First-principles data

Calculations on perovskite-type SrTiO3 in which bismuth replaces 4 of the strontium atoms and scandium replaces 4 of the titanium atoms in 8 formula units (one quasi-random cell, stress-free, space group Cc, pseudocubic axes a ≤ b ≤ c) with DFT (PBEsol) (remark: the same calculation in r2SCAN+rVV10 missed its lab check; the cell is polar, so this may be a frozen ferroelectric's response; omits the quantum motion that keeps real SrTiO3 non-polar) yield an a-axis soft-mode frequency of 50 cm^-1, a wavenumber of the soft transverse optical phonon polarised along b of 50 cm^-1, a polar soft-mode frequency ωSM along c of 50 cm^-1, a fractional soft-mode contribution to ε_ion along a of 0.18, a soft-mode share of the b-axis lattice permittivity of 0.11 and a fractional soft-mode contribution to ε_ion along c of 0.11.
Calculations on Ba4Ti3O10 in the Ruddlesden-Popper structure (stress-free, space group Fmm2, the ideal Ruddlesden-Popper cell's axes a ≤ b) with r²SCAN+rVV10 (remark: this method missed its lab check; the cell is polar, so this may be a frozen ferroelectric's response) yield an a-axis soft-mode frequency of 169 cm^-1, a wavenumber of the soft transverse optical phonon polarised along b of 169 cm^-1, a polar soft-mode frequency ωSM along c of 119 cm^-1, a fractional soft-mode contribution to ε_ion along a of 0.30, a soft-mode share of the b-axis lattice permittivity of 0.30 and a fractional soft-mode contribution to ε_ion along c of 0.17.
With DFT (PBEsol), we obtain for a Ruddlesden-Popper Sr5Ti4O13 supercell (2 f.u.) containing 2 La on the Sr sublattice and 2 Sc on the Ti sublattice (lowest arrangement found, stress-free, space group P-1, the ideal Ruddlesden-Popper cell's axes a ≤ b) (remark: the same calculation in r2SCAN+rVV10 missed its lab check) an a-axis soft-mode frequency of 59 cm^-1, a wavenumber of the soft transverse optical phonon polarised along b of 120 cm^-1, a polar soft-mode frequency ωSM along c of 185 cm^-1, a fractional soft-mode contribution to ε_ion along a of 0.19, a soft-mode share of the b-axis lattice permittivity of 0.28 and a fractional soft-mode contribution to ε_ion along c of 0.14.
With r²SCAN+rVV10, we obtain for rutile TiO2 with 1 Sr for Ti and 1 O vacancy in 12 formula units (lowest arrangement found, stress-free, space group P1, the ideal rutile cell's axes a ≤ b) (remark: this method missed its lab check; the rutile cell is probably only metastable; the rutile cell is partly reconstructed; the rutile cell can't hold a distortion that may lower it; the cell is polar, so this may be a frozen ferroelectric's response; undoped rutile TiO2 comes out much too soft) an a-axis soft-mode frequency of 81 cm^-1, a wavenumber of the soft transverse optical phonon polarised along b of 81 cm^-1, a polar soft-mode frequency ωSM along c of 88 cm^-1, a fractional soft-mode contribution to ε_ion along a of 0.13, a soft-mode share of the b-axis lattice permittivity of 0.19 and a fractional soft-mode contribution to ε_ion along c of 0.16.